Mo in Im-3m, No. 229, decohesion at a (100) layer of bismuth atoms substituting for molybdenum, Bi coverage 2.52 atoms nm⁻² or 1 per 4 primitive 1×1 cells, no net cell charge, cleavage through a 1.58 Å interlayer gap | DFT-r2SCAN (remark: r2SCAN probably overstates the clean faces' magnetism) | tensile stress across the cleavage plane when rigidly opened by 0.25 Å: 24.9 GPa | tensile stress across the cleavage plane when rigidly opened by 0.45 Å: 32.2 GPa | tensile stress across the cleavage plane when rigidly opened by 0.65 Å: 33.7 GPa | tensile stress across the cleavage plane when rigidly opened by 0.9 Å: 31.5 GPa | tensile stress across the cleavage plane when rigidly opened by 1.4 Å: 22.4 GPa | tensile stress across the cleavage plane when rigidly opened by 2.2 Å: 10.2 GPa
SiC in P63mc, cleavage through a sheet of interstitial H in the (0001) plane, 4H polytype, 6.1 H per nm² or 1 per 2 primitive cells of the plane, neutral cell, cut between atomic planes 1.89 Å apart, with Si outermost on one side and C on the other | DFT-r2SCAN | tensile stress across the cleavage plane when rigidly opened by 2.2 Å: 2.02 GPa
Be1 Te1 in F-43m, No. 216, brittle cleavage parallel to the (110) crystallographic plane, cleavage across an interplanar gap of 2.00 Å, exposing Be and Te atoms on each side | DFT-r2SCAN | tensile stress across the cleavage plane when rigidly opened by 0.15 Å: 6.15 GPa | tensile stress across the cleavage plane when rigidly opened by 0.3 Å: 9.67 GPa | tensile stress across the cleavage plane when rigidly opened by 0.45 Å: 11.3 GPa | tensile stress across the cleavage plane when rigidly opened by 0.6 Å: 11.7 GPa | tensile stress across the cleavage plane when rigidly opened by 0.8 Å: 10.9 GPa | tensile stress across the cleavage plane when rigidly opened by 1.05 Å: 8.94 GPa
TiAl3 in I4/mmm, cleavage on the (101) plane, D022 structure, cut between atomic planes 0.87 Å apart, with Al outermost on both sides | DFT-r2SCAN (remark: r2SCAN probably overstates the clean faces' magnetism) | tensile stress across the cleavage plane when rigidly opened by 1.05 Å: 22.5 GPa | tensile stress across the cleavage plane when rigidly opened by 1.4 Å: 16.3 GPa | tensile stress across the cleavage plane when rigidly opened by 1.9 Å: 9.34 GPa | tensile stress across the cleavage plane when rigidly opened by 2.6 Å: 4.05 GPa | tensile stress across the cleavage plane when rigidly opened by 3.6 Å: 1.25 GPa
Ga1 In1 O4 Zn1 in R3m, No. 160, brittle cleavage parallel to the (0001) crystallographic plane, cation-ordered R3m phase, cleaved between planes 1.96 Å apart, O-terminated on one side and Ga+O-terminated on the other | DFT-r2SCAN | tensile stress across the cleavage plane when rigidly opened by 1.05 Å: 20.4 GPa | tensile stress across the cleavage plane when rigidly opened by 1.4 Å: 13.0 GPa | tensile stress across the cleavage plane when rigidly opened by 1.9 Å: 6.07 GPa | tensile stress across the cleavage plane when rigidly opened by 2.6 Å: 3.44 GPa | tensile stress across the cleavage plane when rigidly opened by 3.6 Å: 1.36 GPa
RhSi in P213, cleavage on the (100) plane, B20 structure, cut between atomic planes 1.43 Å apart, with Rh and Si outermost on both sides | DFT-r2SCAN | tensile stress across the cleavage plane when rigidly opened by 1.4 Å: 10.6 GPa | tensile stress across the cleavage plane when rigidly opened by 1.9 Å: 5.23 GPa | tensile stress across the cleavage plane when rigidly opened by 2.6 Å: 2.07 GPa | tensile stress across the cleavage plane when rigidly opened by 3.6 Å: 0.55 GPa
Ru in P63/mmc, No. 194, brittle cleavage on a (0001) plane containing an interstitial hydrogen layer, H coverage 5.26 atoms nm⁻² or 1 per 3 primitive 1×1 cells, no net cell charge, cleavage through a 2.13 Å interlayer gap | DFT-r2SCAN | tensile stress across the cleavage plane when rigidly opened by 2.2 Å: 5.53 GPa
Co in P63/mmc, No. 194, decohesion at a (0001) layer of calcium atoms substituting for cobalt, Ca coverage 4.78 atoms nm⁻² or 1 per 4 primitive 1×1 cells, no net cell charge, cleavage through a 1.98 Å interlayer gap | DFT-PBEsol | tensile stress across the cleavage plane when rigidly opened by 0.25 Å: 21.5 GPa | tensile stress across the cleavage plane when rigidly opened by 0.45 Å: 27.6 GPa | tensile stress across the cleavage plane when rigidly opened by 0.57 Å: 28.4 GPa | tensile stress across the cleavage plane when rigidly opened by 0.65 Å: 28.1 GPa | tensile stress across the cleavage plane when rigidly opened by 0.9 Å: 24.9 GPa | tensile stress across the cleavage plane when rigidly opened by 1.4 Å: 15.8 GPa
Pt1 Si1 in Pnma, No. 62, brittle cleavage parallel to the (011) crystallographic plane, MnP-type, b < a < c, cleaved between atomic layers 1.03 Å apart, both faces Si-terminated | DFT-r2SCAN (remark: in r2SCAN the structure is unstable, or nearly so, even before it's strained) | tensile stress across the cleavage plane when rigidly opened by 0.15 Å: 14.8 GPa | tensile stress across the cleavage plane when rigidly opened by 0.3 Å: 21.4 GPa | tensile stress across the cleavage plane when rigidly opened by 0.45 Å: 23.2 GPa | tensile stress across the cleavage plane when rigidly opened by 0.6 Å: 22.2 GPa | tensile stress across the cleavage plane when rigidly opened by 0.8 Å: 18.7 GPa | tensile stress across the cleavage plane when rigidly opened by 1.05 Å: 13.3 GPa
Al3 Ni2 in P-3m1, No. 164, brittle cleavage parallel to the (11-20) crystallographic plane, D513, separation between layers spaced 2.00 Å, each face exposing Ni and Al | DFT-r2SCAN | tensile stress across the cleavage plane when rigidly opened by 0.15 Å: 14.2 GPa | tensile stress across the cleavage plane when rigidly opened by 0.3 Å: 22.0 GPa | tensile stress across the cleavage plane when rigidly opened by 0.45 Å: 25.8 GPa | tensile stress across the cleavage plane when rigidly opened by 0.55 Å: 26.4 GPa | tensile stress across the cleavage plane when rigidly opened by 0.6 Å: 26.2 GPa | tensile stress across the cleavage plane when rigidly opened by 0.8 Å: 24.6 GPa
Al2O3 in R-3c, cleavage through a sheet of Sc on Al sites in the (01-12) plane, corundum-type structure, 2.05 Sc per nm² or 1 per 2 primitive cells of the plane, neutral cell, cut between atomic planes 1.35 Å apart, with O outermost on both sides | DFT-r2SCAN | tensile stress across the cleavage plane when rigidly opened by 0.25 Å: 36.5 GPa | tensile stress across the cleavage plane when rigidly opened by 0.4 Å: 40.4 GPa | tensile stress across the cleavage plane when rigidly opened by 0.45 Å: 40.2 GPa | tensile stress across the cleavage plane when rigidly opened by 0.65 Å: 35.8 GPa | tensile stress across the cleavage plane when rigidly opened by 0.9 Å: 27.3 GPa | tensile stress across the cleavage plane when rigidly opened by 1.4 Å: 13.3 GPa
Si in P63/mmc, No. 194, brittle cleavage parallel to the (0001) crystallographic plane, hexagonal diamond, interplanar spacing at the cut 2.37 Å | DFT-r2SCAN | tensile stress across the cleavage plane when rigidly opened by 0.15 Å: 12.7 GPa | tensile stress across the cleavage plane when rigidly opened by 0.3 Å: 19.2 GPa | tensile stress across the cleavage plane when rigidly opened by 0.45 Å: 22.1 GPa | tensile stress across the cleavage plane when rigidly opened by 0.6 Å: 22.9 GPa | tensile stress across the cleavage plane when rigidly opened by 0.8 Å: 22.0 GPa | tensile stress across the cleavage plane when rigidly opened by 1.05 Å: 19.6 GPa
N1 Ta1 in P-6m2, No. 187, decohesion at a (10-10) layer of silicon atoms substituting for nitrogen, WC-type structure, 2.95 Si per nm² or 1 per 4 primitive surface cells, neutral cell, cleaved between planes 1.70 Å apart, N-terminated on one side and Ta-terminated on the other | DFT-r2SCAN (remark: r2SCAN probably overstates the clean faces' magnetism; the guest affects this cut only indirectly) | tensile stress across the cleavage plane when rigidly opened by 0.25 Å: 43.7 GPa | tensile stress across the cleavage plane when rigidly opened by 0.45 Å: 53.7 GPa | tensile stress across the cleavage plane when rigidly opened by 0.52 Å: 54.2 GPa | tensile stress across the cleavage plane when rigidly opened by 0.65 Å: 52.7 GPa | tensile stress across the cleavage plane when rigidly opened by 0.9 Å: 43.4 GPa | tensile stress across the cleavage plane when rigidly opened by 1.4 Å: 16.4 GPa
Mg in P63/mmc, No. 194, brittle cleavage parallel to the (0001) crystallographic plane, bulk interplanar distance at the cut d = 2.57 Å | DFT-r2SCAN | tensile stress across the cleavage plane when rigidly opened by 0.15 Å: 3.68 GPa | tensile stress across the cleavage plane when rigidly opened by 0.3 Å: 5.98 GPa | tensile stress across the cleavage plane when rigidly opened by 0.45 Å: 7.25 GPa | tensile stress across the cleavage plane when rigidly opened by 0.6 Å: 7.73 GPa | tensile stress across the cleavage plane when rigidly opened by 0.64 Å: 7.74 GPa | tensile stress across the cleavage plane when rigidly opened by 0.8 Å: 7.49 GPa
Te1 Zn1 in F-43m, No. 216, brittle cleavage parallel to the (100) crystallographic plane, fracture surfaces ending in Zn and Te layers respectively, originally 1.53 Å apart | DFT-r2SCAN | tensile stress across the cleavage plane when rigidly opened by 0.15 Å: 5.03 GPa | tensile stress across the cleavage plane when rigidly opened by 0.3 Å: 9.06 GPa | tensile stress across the cleavage plane when rigidly opened by 0.45 Å: 12.0 GPa | tensile stress across the cleavage plane when rigidly opened by 0.6 Å: 14.3 GPa | tensile stress across the cleavage plane when rigidly opened by 0.8 Å: 15.9 GPa | tensile stress across the cleavage plane when rigidly opened by 0.97 Å: 16.1 GPa
Al1 C1 V2 in P63/mmc, No. 194, brittle cleavage parallel to the (0001) crystallographic plane, MAX phase, V/Al cleavage between layers spaced 2.15 Å apart | DFT-r2SCAN (remark: r2SCAN probably overstates the clean faces' magnetism) | tensile stress across the cleavage plane when rigidly opened by 0.15 Å: 14.8 GPa | tensile stress across the cleavage plane when rigidly opened by 0.3 Å: 24.1 GPa | tensile stress across the cleavage plane when rigidly opened by 0.45 Å: 29.2 GPa | tensile stress across the cleavage plane when rigidly opened by 0.6 Å: 31.4 GPa | tensile stress across the cleavage plane when rigidly opened by 0.69 Å: 31.7 GPa | tensile stress across the cleavage plane when rigidly opened by 0.8 Å: 31.3 GPa